Simulation summary

PBEsol run on hexagonal Ta₂S₃ (#182), tantalum-site niobium (Nb_Ta) (site 1 of 3), 1 in 24 finished: electronic density of states near the Fermi level (within about 0.4 eV) = 0.439 states/eV per atom
r2SCAN run on monoclinic Hf₂Zr₅NbN₈ (#10), neutral missing nitrogen atom (v_N) (next to 2 Hf and 4 Zr), 32-atom cell finished: electronic density of states near the Fermi level (within about 0.4 eV) = 0.325 states/eV per atom
optB88-vdW run on tetragonal TiRu₃Al₂ (#123), neutral titanium on the aluminum site (Ti_Al), 24-atom cell, from the pure elements (remark: doubtful: it includes the strain energy of another functional's geometry) finished: ΔE_f = -0.50 eV
r2SCAN run on tetragonal Hf₂Ti₄NbN₇ (#107), titanium-site zirconium (Zr_Ti) (site 4 of 4), 12.5% Zr finished: a-axis lattice constant = 3.105 Å, unit-cell edge length c = 30.76 Å, mean distance between the dopant and its 6 nearest neighbours = 2.234 Å, ΔV_atom/V_atom = 1.722 %
HSE06 run on tetragonal CoSn₂ (#140), cobalt-site gold (Au_Co), 1 in 8 (remark: doubtful: it includes the strain energy of another functional's geometry) finished: substitution energy = -0.05 eV
PBEsol+SOC run on tetragonal GdOs₂Si₂ (1 0 0) (#139), 4.1 Å film finished: vacuum work function = 4.44 eV
PBEsol run on hexagonal ZrNbRuC (11-20) (#187), 6.2 Å film finished: electronic density of states near the Fermi level (within about 0.2 eV) = 0.608 states/eV per atom
r2SCAN+rVV10 run on rhombohedral Pd₅Ni (10-10) (#155), 8.1 Å film (remark: doubtful: it includes the strain energy of another functional's geometry) finished: specific surface energy = 2.04 J m-2
PBEsol run on YCuSi3 (P2/m), (100) surface, 7.9 Å film finished: vacuum work function = 4.22 eV
TM run on Pt3CuAl8 (C2/m), Pb substituting for Pt (site 2 of 2), 1 in 9 finished: electronic density of states near the Fermi level (within about 0.4 eV) = 0.353 states/eV per atom
PBEsol run on orthorhombic B₄N₃P (#38), neutral missing boron atom (v_B) (next to 2 N), 64-atom cell, from the pure elements finished: ΔE_f = -0.65 eV
r2SCAN run on cubic TiMn₂Sb (#225), neutral missing manganese atom (v_Mn), 32-atom cell, from the pure elements (remark: doubtful) finished: ΔE_f = 0.04 eV
BLYP run on TiWB2 (Pmc21), (010) surface, 4.5 Å film finished: electronic density of states near the Fermi level (within about 0.2 eV) = 0.586 states/eV per atom
HSE06 run on hexagonal Sc₂Fe₃Cu (#194) (remark: doubtful: it includes the strain energy of another functional's geometry) finished: E_form = -0.05 eV atom⁻¹
r2SCAN run on monoclinic Ag₂TeS (#7), neutral missing silver atom (v_Ag) (next to 3 Ag, 1 S and 2 Te), 32-atom cell finished: calculated maximum bandgap in the neighbourhood of the Fermi energy = 0.544 eV, calculated highest occupied to lowest unoccupied eigenvalue gap = 0.000 eV
rVV10 run on hexagonal SnSSe (#186), neutral tin on the selenium site (Sn_Se), 24-atom cell (remark: doubtful: a label or description may not fit the structure that was computed) finished: calculated highest occupied to lowest unoccupied eigenvalue gap = 0.000 eV
r2SCAN run on orthorhombic Y₂Cu₃InGa₄ (#21), gallium-site aluminum (Al_Ga) (site 1 of 3), 1 in 12 finished: a-axis lattice constant = 5.780 Å, cell length b = 5.808 Å, unit-cell edge length c = 10.67 Å, mean distance between the dopant and its 4 nearest neighbours = 2.457 Å, ΔV_atom/V_atom = 0.065 %
PBEsol run on tetragonal Ba₄Sr₅Ir (#139), neutral interstitial iridium (Irᵢ), 30-atom cell finished: electronic density of states near the Fermi level (within about 0.4 eV) = 1.078 states/eV per atom
rMS-RPBEl run on orthorhombic Sc₃AsS₂ (#71), neutral interstitial arsenic (Asᵢ), 30-atom cell finished: electronic density of states near the Fermi level (within about 0.4 eV) = 0.398 states/eV per atom
r2SCAN run on tetragonal HfTiMoNi (1 1 0) (#99), 9.0 Å film finished: specific surface energy = 2.20 J m-2
HISS run on Y3PdAg2 (P-3m1), Pt substituting for Pd, 1 in 6 finished: electronic density of states near the Fermi level (within about 0.4 eV) = 0.533 states/eV per atom
HSE06 run on tetragonal SnGe₃ (1 1 0) (#122), 8.3 Å film, hydrogen-capped finished: calculated energy band gap = 1.42 eV
r2SCAN run on Ni6AgIn4Bi (Imm2), Au substituting for Ni (site 1 of 2), 1 in 18 finished: a-axis lattice constant = 5.279 Å, cell length b = 8.842 Å, unit-cell edge length c = 8.970 Å, mean distance between the dopant and its 10 nearest neighbours = 2.734 Å, ΔV_atom/V_atom = 1.858 %
r2SCAN run on triclinic GaAsS₃Se (#1), neutral missing arsenic atom (v_As), 36-atom cell, from the pure elements finished: ΔE_f = 2.21 eV